Computed values

amorphous indium-zinc oxide (1:2 In:Zn), Zn atom (neighbours O at 1.92, 1.94, 1.98 and 2.05 Å; nearest metal Zn at 2.96 Å; 3.49 Å from the defect) at interstitial H (charge +1; as a hydroxyl; nearest metals Zn at 2.5 Å, In at 2.6 Å, Zn at 2.6 Å, Zn at 2.6 Å and In at 3.0 Å) by r2SCAN meta-GGA (remark: such values missed their lab check; a learned potential made the glass; includes a lasting rearrangement of the glass) => quadrupole coupling C_Q of ⁶⁷Zn 23.2 MHz, field-gradient asymmetry η 0.42
initially bare TiN(100), after adding 8.4 Cl per nm², one impact of a neutral 50 eV Ar atom, incidence 0° from the normal, target 0.1 Å from the outermost atom, Cl, straight path 0.10 Å from Cl elevated 2.2 Å above the top and 0.10 Å from Ti at the top, T_slab = 0 K, depth counted down from the host's highest atom, negative above by r2SCAN molecular dynamics (remark: one trajectory, not a mean) => kinetic energy of the slab (at 45.4 fs) 21.78 eV, kinetic energy of the slab (at 70 fs) 15.98 eV, kinetic energy of the slab (at 94.6 fs) 12.53 eV, kinetic energy of the slab (at 119.5 fs) 13.34 eV, kinetic energy of the slab (at 164 fs) 12.60 eV, kinetic energy of the slab (at 186.5 fs) 11.28 eV
V_O in a-In-Sn-Zn-O (In:Sn:Zn = 3:1:2) by DD-PBE0 (remark: a learned potential made the glass; not checked against measurements) => standard deviation over sites of the lowest single-hop barrier (charge +2, the vacancy moves) 0.33 eV
planar-constrained hexagonal h-ZnO with 8.33% of the cations replaced by Co, cell and ions relaxed to zero stress, single Zn₄₄Co₄O₄₈ SQS cell by HSE06 on r2SCAN+rVV10 geometries (remark: this method missed its lab check; a structure has almost no gap, so the k-mesh may be too coarse) => calculated band gap (counting any defect levels) 2.16 eV
Ti(NMe2)4 adsorbed on GaN(0001), with NH2 on three in four of the top Ga atoms and NH3 on the rest, undissociated, 0.95 molecules/nm² by r2SCAN+rVV10 (remark: not checked against measurements; the slab has an unscreened polarization field) => adsorption energy (negative if bound) -0.72 eV
TaN (P6̄m2), freestanding (0001) thin film (t = 1.3 nm), 9 atomic planes, Ta termination on each side, ordered F adsorption on the top surface at 6.7 atoms nm⁻², [112̄0] transport at 300 K by RPBE on rescaled r2SCAN geometries (remark: not checked against measurements; a slightly lower magnetic state may exist) => ballistic conductance per width (Fermi level shifted by -0.2 eV) 6.84 G₀/nm, ballistic conductance per width (Fermi level shifted by -0.1 eV) 6.01 G₀/nm, ballistic conductance per width (Fermi level shifted by +0.1 eV) 4.46 G₀/nm, ballistic conductance per width (Fermi level shifted by +0.2 eV) 3.56 G₀/nm
α-cristobalite SiO₂(101) with 4.9 Q³ silanols/nm², V atom (in C3H8O3V; bonded to 3 O, and to O of the surface) of the adsorbed product of the step O-VO(OiPr)2* + H2O → O-VO(OH)(OiPr)* + iPrOH (earlier: VO(OiPr)3 binds at O-H and loses OiPr as iPrOH), adsorbate coverage of 0.61 per nm² by r2SCAN on r2SCAN+rVV10 geometries (remark: the product may have lower forms) => Bader charge of V (ground state) 2.21 e
amorphous oxide with a metal composition of In:Ga:Zn = 10:1:1, In atom (bonded to 5 O; 3.00 Å from the defect) at an O vacancy holding two H (charge +2; as one H on metal and a hydroxyl; the missing O was bonded to 3 In and 1 Ga; nearest metals Ga at 1.8 Å, In at 2.2 Å, In at 2.5 Å, In at 2.8 Å and In at 3.6 Å) by r2SCAN meta-GGA (remark: not checked against measurements; a learned potential made the glass; includes a lasting rearrangement of the glass; without the cell's charged background, about 0.2 eV higher per unit of positive charge; with the core hole its sign may differ) => initial-state In 1s binding-energy shift (relative to its element's mean in the defect-free film) 0.00 eV, initial-state In 1s binding-energy shift (relative to the same atom without the defect) 0.29 eV
La interstitial in a-Al₃O₃N, ground-state site in each structural model, averaged over models by DD-PBE0 on r2SCAN geometries (remark: not checked against measurements; a learned potential made the glass) => transition level above valence band (+3/+1) 3.99 eV
Rh (Fm3̄m), Os impurity by optB86b-vdW on r2SCAN geometries (remark: the same calculation in r2SCAN missed its lab check on differences between solutes) => equilibrium activation energy of diffusion by vacancies, from its most stable site 4.59 eV
H₂* → 2 H* on Al/Co-terminated CoAl(110) with 7.7 CH₃ per nm² preadsorbed, supercell area of 0.91 nm² by r2SCAN+rVV10//rev-vdW-DF2 (remark: the same calculation in rev-vdW-DF2 missed its lab check on clean surfaces' barriers; the slab's lower magnetic state isn't used; the clean surface's value is doubtful; it binds differently on the clean surface) => energy of the transition state less that on the clean surface, both relative to the gas 1.11 eV
amorphous indium-gallium oxide (3:1 In:Ga), In atom (bonded to 5 O at 2.08 to 2.17 Å), pristine, quenched model 5 by LAK on r2SCAN geometries (remark: such values missed their lab check, which had only other elements; a learned potential made the glass) => quadrupole coupling C_Q of ¹¹⁵In 142 MHz
amorphous gallium-zinc oxide (1:1 Ga:Zn), Ga atom (bonded to 4 O; 3.20 Å from the defect) at interstitial H (charge -1; as H on metal; nearest metals Zn at 1.7 Å, Zn at 1.7 Å, Ga at 3.1 Å, Ga at 3.2 Å and Ga at 3.4 Å) by r2SCAN meta-GGA (remark: such values missed their lab check; a learned potential made the glass; usually not the lowest form at this charge) => quadrupole coupling C_Q of ⁷¹Ga 33.4 MHz, field-gradient asymmetry η 0.39
BCl₃(ads) on clean Ni(100), coverage 1.04 per nm², reacted: split into BCl (on Ni) and 2 × Cl (on Ni), 2 B-Cl bonds opened by r2SCAN+rVV10 (remark: this method missed its lab check; other products may be lower) => reactive adsorption energy from the gas (negative if exothermic) -4.49 eV
perovskite-type SrTiO₃ in which neodymium replaces 1 of the strontium atoms and aluminum replaces 1 of the titanium atoms in 8 formula units, stress-free P1 structure, one SQS configuration by DD-PBE0 on r2SCAN+rVV10 geometries (remark: not checked against measurements; 4f levels left out) => calculated band gap 3.51 eV
intermediate species in the vapor-phase ligand exchange of Rh(C₂H₅)₂Cl with Zn(C₂H₅)₂ producing Rh(C₂H₅)₃ and Zn(C₂H₅)Cl, off-path singlet with both the original and the newly formed bonds by PBE0-D3(BJ)//ωB97X-D3(BJ) (remark: not checked against measurements) => enthalpy at 298 K relative to the separated reactants -75.4 kJ/mol